First-principles data

r2SCAN predicts that Zr4CoAg [P4/mmm] has a logarithmic derivative of the magnetic moment with respect to volume of 1.21 and an inverse volume compressibility of 111 GPa.